the gas-phase ligand exchange AlF3 + SnCl4 → AlClF2 + SnCl3F
functional: collision-limit rate theory on PBE0-D3(BJ)//ωB97X-D3(BJ)
remark: not checked against measurements; no saddle was found, and the real rate may be far lower
log10 of an upper bound on the rate constant in cm³ molecule⁻¹ s⁻¹ (100 °C, high-pressure limit): -16.0
log10 of an upper bound on the rate constant in cm³ molecule⁻¹ s⁻¹ (200 °C, high-pressure limit): -14.3
log10 of an upper bound on the rate constant in cm³ molecule⁻¹ s⁻¹ (300 °C, high-pressure limit): -13.2
log10 of an upper bound on the rate constant in cm³ molecule⁻¹ s⁻¹ (400 °C, high-pressure limit): -12.4

hydroxylated β-Ga2O3(010) with 5.8 terminal and 5.8 bridging OH/nm², reaction O-InMe(dmp)* + H2O → O-In(OH)(dmp)* + CH4 (co-reactant's ligand exchange; following O-H* + InMe2(dmp) → O-InMe(dmp)* + CH4; the grafted In is bonded to two OH of the surface; dmp = 3-dimethylaminopropyl), 1.37 nm² cell
functional: transition-state theory on HSE06-D3(BJ)//r2SCAN+rVV10
remark: r2SCAN+rVV10 missed its lab check on barriers; a higher saddle may lie on the way; the barrier may be largely the molecule's release from another site
log10 of the rate of crossing the barrier in s⁻¹ (from the gas at 1 Torr, per free site, 100 °C): -8.1
log10 of the rate of crossing the barrier in s⁻¹ (from the gas at 1 Torr, per free site, 200 °C): -6.2
log10 of the rate of crossing the barrier in s⁻¹ (from the gas at 1 Torr, per free site, 300 °C): -4.9
log10 of the rate of crossing the barrier in s⁻¹ (from the gas at 1 Torr, per free site, 400 °C): -4.0
log10 of the rate constant of crossing the barrier in s⁻¹ (from the adsorbed state, 100 °C): -6.1
log10 of the rate constant of crossing the barrier in s⁻¹ (from the adsorbed state, 200 °C): -2.3

interstitial Rh atom in Si-rich hydrogenated amorphous silicon nitride (a-SiN:H) containing 13 at.% H, charge +1, Fermi level at mid-gap, mean over cells' lowest sites
functional: PBEsol on r2SCAN geometries
remark: not checked against measurements; the glass is a bond-switching model; the glass settled further in some cells
solution energy (against bulk Rh): 0.89 eV
solution energy (against a free Rh atom): -5.79 eV

low-quartz SiO2(0001) with 9.7 geminal silanols per square nanometre, in which 9.7 OH per square nanometre have been exchanged for F, one impact of a neutral 50 eV Ar atom, incident along the normal, aimed at a point 0.1 Å from the highest Si atom, on a line that passes 0.91 Å from F 1.3 Å above the top and 0.10 Å from Si at the top, slab at 0 K, depths below the host's highest atom, negative above it
functional: r2SCAN molecular dynamics
remark: one trajectory, not a mean
kinetic energy of the slab (at 307.5 fs): 13.27 eV
kinetic energy of the slab (at 347.8 fs): 11.90 eV

Ca-Ge codoped zincblende GaN with 4.17% and 4.17% of the cations replaced, respectively, stress-free, one quasi-random Ga44Ca2Ge2N48 cell
functional: r2SCAN+rVV10
effective coordination number of Ga: 4.0
mean bond length of Ga: 1.947 Å
effective coordination number of Ge: 4.0
mean bond length of Ge: 1.881 Å
effective coordination number of Ca: 4.0
mean bond length of Ca: 2.216 Å

Ru(0001) surface with a 1/4 ML p(2×2) oxygen adlayer in hcp hollow sites, surface Ru atom (bonded to 9 Ru, and to Si of the adsorbate; 1.2 Å below the adsorbate-free surface's top heavy atom) beside intact adsorbed SiF2, coverage 0.99 per nm²
functional: r2SCAN on r2SCAN+rVV10 geometries
remark: a bond of the surface opens
Bader charge of Ru (ground state): -0.32 e
Bader charge of Ru (with the core hole, counting its charge): -0.61 e

gallium zinc oxide (amorphous, 1 Ga per 2 Zn), O atom (neighbours Ga at 1.92 Å (which has 5 O), Zn at 1.93 Å (4 O), Zn at 1.94 Å (4 O)), defect-free, quenched sample 2, 1 eV broadening, energy scale calibrated to ZnO's measured peak
functional: LAK with a full core hole on r2SCAN geometries
remark: not checked against measurements; a learned potential made the glass
peak cross-section of the O K-edge absorption (1st of 3 peaks): 1.00 Mb
peak cross-section of the O K-edge absorption (2nd of 3 peaks): 0.65 Mb
peak cross-section of the O K-edge absorption (3rd of 3 peaks): 0.51 Mb

dissociation of SiH2OC(CF3)(CHC(CF3)(O))* into hfac* and SiH2* on the Rh(100) surface, hfac: hexafluoroacetylacetonate
functional: rev-vdW-DF2
remark: the saddle is mainly another motion than the bond's breaking; a reactant or product has no intact minimum; further bonds break past the saddle
O-Si distance in the transition state (breaking bond): 1.78 Å
magnitude of the transition state's imaginary frequency (rigid slab): 67 cm-1
net Bader charge on the adsorbate in the transition state: -0.46 e
zero-point correction to the forward barrier: -0.03 eV

bare Al(111), ordered monolayer of the phosphonic acid C10H6F17O3P (R-PO(OH)2 → RPO3H* + ½ H2, R = 1H,1H,2H,2H-perfluorodecyl), 2.9 molecules per nm², 1 per cell
functional: rev-vdW-DF2
remark: not checked against measurements
work function of the uncoated surface: 4.24 eV

reaction Al(CH3CH(CH2)CH3)2* + Ni(tmeda)Cl2* → Al(CH3CH(CH2)CH3)2Cl* + Ni(tmeda)Cl* on Al/Ni-terminated NiAl(110), tmeda: tetramethylethylenediamine
functional: RPBE//rev-vdW-DF2
remark: this method puts whole depositions too far uphill
reaction energy (each species adsorbed separately): -0.74 eV

a Si dangling bond (backed by two Si and one O) near the interface of HfSiO4 on Si(001), 0.7 Å into the Si from interface 1, the upper (001) face of Si against HfSiO4, total charge +1, reaction: Si-H + H in a bond of the channel → bare Si + H2
functional: HISS
remark: one path at one site in one model; the reactants have a lower arrangement; the same calculation in HSE06 missed its lab check
energy of the initial state relative to the neutral dangling bond alone, H2 in the gas and a hole at the valence edge of Si: -0.82 eV

polar orthorhombic (Pca21) Hf0.5Zr0.5O2 with S on 1.56% of the anion sites, stress-free, one quasi-random Hf16Zr16O63S cell
functional: DFT-PBEsol
mean static permittivity (at fixed strain): 24.7
static permittivity along the long axis a (at fixed strain): 21.8
static permittivity along b (at fixed strain): 27.3
static permittivity along the polar axis c (at fixed strain): 24.9